compound & space group & case & functional & remark & result \\
\hline
gaseous Mo(NtBu)(NH2)2 & - & name: diamido(tert-butylimido)molybdenum & ωB97M-V without VV10//ωB97X-D3(BJ) & not checked against measurements; a ground state's spin is unsure & mean static electronic polarizability 19.4 Å³ \\
zinc-blende GaP & F-43m & P on Ga's site, in its lowest form at each charge & HSE06 & not checked against measurements & lowest principal value of the elastic dipole (positive if it expands the crystal) (charge +1, Fermi level at the valence band top) -2.9 eV; middle principal value of the elastic dipole (positive if it expands the crystal) (charge +1, Fermi level at the valence band top) -2.9 eV; highest principal value of the elastic dipole (positive if it expands the crystal) (charge +1, Fermi level at the valence band top) 6.1 eV \\
gas-phase reaction SeHEt → SeH2 + C2H4 & - & - & ωB97M-V//PBE0-D3(BJ) & not checked against measurements & reaction enthalpy at 298 K 86.5 kJ/mol; Gibbs energy of reaction at 298 K and 1 bar 47 kJ/mol; Gibbs energy of reaction at 500 K and 1 bar 20 kJ/mol; Gibbs energy of reaction at 700 K and 1 bar -7 kJ/mol \\
uptake of dissolved NH$_{2}$OH by the aqueous [Au(H$_{2}$O)$_{2}$]⁺ cation to form [Au(NH$_{2}$OH)(H$_{2}$O)]⁺ with loss of one H$_{2}$O & - & ligand, in any protonation state: hydroxylamine & LC-ωPBE-D3(BJ)/SMD//B3LYP-D4 with no outer waters & the same calculation in ωB97M-V/SMD missed its lab check; the method's mean absolute error on like measurements is 8.8 log units & log10 of the binding constant at 25 °C 11.0 \\
low-density amorphous InGaZnO$_{4}$ (4.75 g/cm³) & - & O atom (neighbours Ga at 1.81 Å (which has 4 O), Zn at 1.98 Å (4 O), In at 2.14 Å (5 O); 3.23 Å from the defect) at an O vacancy holding one H (charge -1; as H on metal; the missing O was bonded to 2 In and 1 Ga; nearest metals Ga at 1.6 Å, In at 2.3 Å, Ga at 3.3 Å, In at 3.6 Å and In at 3.7 Å) & HSE06 on r2SCAN geometries & such values missed their lab check; a learned potential made the glass; metals trap two of the electrons, and in HSE06 such forms are almost never as stable as charge +1; the sign means little, as η is near 1 & quadrupole coupling C_Q of ¹⁷O 4.95 MHz; field-gradient asymmetry η 0.96 \\
OH-terminated α-quartz SiO$_{2}$(0001) (geminal silanols, 9.7 OH/nm²) & - & etch step (*O)SiF3 + CF4(g) → *OCF3 + SiF4(g) (CF4 breaking the last Si-O back bond; once the site has reacted with 1 HF), computational cell spanning 1.44 nm² in the surface plane & RPBE//r2SCAN+rVV10 & not checked against measurements & reaction energy (from the separated reactants to the separated products) -0.14 eV \\
a-InGaZnO (In:Ga:Zn = 1:1:4) & - & Ga atom (bonded to 4 O at 1.81 to 1.88 Å), undefected host, quenched structure no. 1 & r²SCAN & such values missed their lab check; a learned potential made the glass & quadrupole coupling C_Q of ⁷¹Ga -8.0 MHz; field-gradient asymmetry η 0.82 \\
a-Si$_{3}$N$_{4}$ with 4.3 NH$_{2}$/nm² and 4.3 NH/nm² & - & reaction N-H* + Ru(EtCp)2 → N-Ru(EtCp)* + EtCpH (Ru(EtCp)2 = bis(ethylcyclopentadienyl)ruthenium) at a full inhibitor layer of butyltrihydroxysilane (bound by Si(nBu)(OH)3 + NH2* → SiC4H11O3* + NH3; 3.4 per nm²), 1.16 nm² supercell, gas pressure 10 Pa & transition-state theory on optB88-vdW//r2SCAN+rVV10 & not checked against measurements; from a constrained structure, not a true saddle; its edge-sharing tetrahedra may be unusually reactive; one patch of a glass that a learned potential made; the final products' energy is unknown; the slab has a lower form; with estimated vibrations & log10 of the net rate per site in s⁻¹, ignoring competing reactions (150 °C) -64.0; log10 of the net rate per site in s⁻¹, ignoring competing reactions (250 °C) -52.0; log10 of the net rate per site in s⁻¹, ignoring competing reactions (350 °C) -43.9 \\
vacancy-compensated Mg-doped ZrO$_{2}$ in the antipolar Pbca structure, 3.12% Mg on cation sites, 1.56% V_O on O sites & - & film constrained in plane to the (111) net of the polar phase, biaxially strained by -3%, own lowest-energy orientation, alloy modeled by one Zr$_{31}$MgO$_{63}$ SQS & r2SCAN+rVV10 & not checked against measurements & energy relative to the polar Pca21 film -21.5 meV per formula unit \\
bare Mo(110) & - & MoO2Cl2 adsorbed on a full inhibitor layer of 1,2,4-triazole (bound by triazole → C2H3N3*; 2.6 per nm²), less one molecule per cell,, 1.54 nm² cell, gas at 10 Pa & transition-state theory on optB88-vdW//r2SCAN+rVV10 & not checked against measurements; with estimated vibrations & log10 of the equilibrium fractional coverage by the intact molecule, ignoring reactions (400 °C) 0.0 \\
reaction CH$_{2}$CHCHC* + O* → CHCHCHC* + OH* on the Ru(10$\bar{1}$1) surface & - & - & rev-vdW-DF2 & not checked against measurements & reaction energy (each species adsorbed separately) 0.15 eV \\
Si(111) terminated with one H per outermost Si atom & - & etch step (*Si)GeCl3 + Cl(g) → *Si• + GeCl4(g) (Cl• breaking the last Ge-Si back bond, from the Ge side), simulation cell with a 1.15 nm² cross-section parallel to the surface & HSE06-D3(BJ)//r2SCAN+rVV10 with a CCSD(T) cluster correction & this method missed its lab check on barriers; its electronic state is in doubt; semilocal DFT tends to lower or remove radicals' barriers; the saddle covers only a later part of the step & overall barrier (largest rise from any state to a later one, desorption included) 0.44 eV \\